Computed values

RPBE predicts that P substituting for Ni at the (011) twin boundary in MnP-type NiSi (1.51 solute atoms per nm²) (remark: not checked against measurements) has a segregation energy from the same sort of site in bulk NiSi (negative if bound) at the most stable site of -0.35 eV. rev-vdW-DF2 gives cyclo[CH(O)CH2CH2CHCHCH] adsorbed on Ru(0001) a shortest O–Ru bond length between adsorbate and surface of 2.11 Å, a shortest C–Ru bond length between adsorbate and surface of 2.15 Å, an intra-adsorbate O–C bond length of 1.45 Å and a longest C-C bond length in the adsorbate of 1.53 Å. PBE0-D3(BJ)//ωB97X-D3(BJ) predicts that the reaction AsCl2(SH)(g) + e⁻ → AsCl2⁺(g) + SH(g) + 2e⁻ (remark: not checked against measurements) has a 0 K thermochemical limit for the reaction of 11.16 eV. HSE06 (partly with r2SCAN force constants) + T-matrix and Boltzmann transport gives Ca on Si's site in zinc-blende GeSi (F-43m) (ordered model, charge -2, Ca relaxed off the site, no free-carrier scattering) (remark: the same calculation in r2SCAN missed its lab check on dopants that give free carriers; from a small supercell, whose images affect the defect strongly; the real, disordered material conducts heat much less well) a k_L (300 K, defect conc. 1e17 cm⁻³) of 131 W m-1 K-1, a lattice component of the thermal conductivity at 300 K with 1 × 10¹⁸ defects per cm³ of 118 W m-1 K-1, a κ_lat(300 K) at a defect concentration of 1×10¹⁹ cm⁻³ of 80.4 W m-1 K-1 and a lattice thermal conductivity (LTC) with 1 × 10^20 defects/cm^3 at T = 300 K of 34.6 W m-1 K-1. r2SCAN meta-GGA gives H interstitial in amorphous In-Ga-Zn-O (In:Ga:Zn = 1:2:1) (charge -1, as a hydroxyl whose O is bonded to Ga at 1.96 Å, Ga at 2.22 Å, In at 2.29 Å, with the next O 2.1 Å from H) (remark: a learned potential made the glass; this method's wavenumbers just missed their lab check) a harmonic O-H stretching frequency of 3617 cm-1, an O–H bond length of 0.972 Å and a Bader charge on H of 0.60 e. rev-vdW-DF2 gives the reaction OC(O)CC(O)CF2O* → OC(O)CC(O)CFO* + F* on Cu(111) (remark: not checked against measurements) a reaction energy with each species adsorbed separately of -0.55 eV. r2SCAN meta-GGA predicts that a Zn atom (bonded to 3 O; to 4 O without the defect; 1.77 Å from the defect) at an O vacancy holding one H (charge -1; as H on metal; the missing O was bonded to 1 In, 1 Ga and 1 Zn; nearest metals In at 1.7 Å, Zn at 1.8 Å, Ga at 2.3 Å, In at 3.7 Å and In at 4.2 Å) in low-density a-InGaZnO4 model with ρ = 4.75 g·cm⁻³ (remark: such values missed their lab check; a learned potential made the glass; metals trap two of the electrons, and in HSE06 such forms are almost never as stable as charge +1) has an electric quadrupole interaction constant C_Q(⁶⁷Zn) of -11.7 MHz and an EFG asymmetry parameter η of 0.89. harmonic transition-state theory on rev-vdW-DF2 predicts that splitting of chemisorbed CH3NH into adsorbed CH2NH and a hydrogen adatom on Si-terminated NbSi2(10-12) (remark: this method missed its lab check on barriers) has a decadic logarithm of the forward rate coefficient in s⁻¹ at 200 °C of -0.2, a decadic logarithm of the forward rate coefficient in s⁻¹ at 300 °C of 2.1, a decadic logarithm of the forward rate coefficient in s⁻¹ at 400 °C of 3.7 and a common logarithm of the rate constant of the back reaction in s⁻¹ per site, at 300 °C and unit coverages of 5.6. ωB97X-D3(BJ) predicts that the saddle point for the gas-phase PtCl2(CO)2 + SiH2I2 → PtClI(CO)2 + SiH2ClI ligand-exchange reaction (singlet path) has a Si···Cl separation in the nascent bond of 2.50 Å and a Mayer bond index for the forming Si-Cl bond of 0.50. ωB97M-V//r2SCAN+rVV10 gives the reaction O-H* + Ru(tmm)(CO)3 → O-Ru(CO)3(tmm·H)* (Ru(tmm)(CO)3 = tricarbonyl(trimethylenemethane)ruthenium) on amorphous Al2O3 with 7.2 OH/nm² (1.11 nm² cell) (remark: not checked against measurements; one patch of a glass that a learned potential made; the slab has a lower form) an energy of the adsorbed products relative to the separated reactants of -0.40 eV. r2SCAN ΔSCF on r2SCAN+rVV10 geometries gives an N atom (in C7H12NOZr; bonded to 2 C and Zr) of the adsorbed product of the step O-Zr(C5H5)(NMe2)2* + H2O → O-Zr(C5H5)(NMe2)(OH)* + HNMe2 (earlier: ZrCp(NMe2)3 binds at O-H and loses NMe2 as HNMe2) on α-cristobalite SiO2(101) with 4.9 single silanols per nm² (coverage 0.61 per nm²) (remark: not checked against measurements; the product may have lower forms) a ΔE_B(N 1s) vs. gas-phase CpZr[N(CH3)2]3 (N bonded to 2 C and Zr) of 0.52 eV, an initial-state part of the N 1s shift (relative to N bonded to 2 C and Zr in gaseous ZrCp(NMe2)3) of 1.00 eV and a final-state (screening) part of the N 1s shift (relative to N bonded to 2 C and Zr in gaseous ZrCp(NMe2)3) of -0.48 eV. HSE06 on r2SCAN+rVV10 geometries predicts that a 5-layer stack of WS2 in AbA CaC BcB CaC AbA stacking (sites lettered from the bottom, anions in capitals) (remark: not checked against measurements) has a calculated bandgap of 1.68 eV.